Calculated properties

HISS predicts that WMoBaK2O8 (R3m, no. 160) (remark: doubtful) has a directionally averaged hole effective mass (harmonic mean) of 4.257 m_0.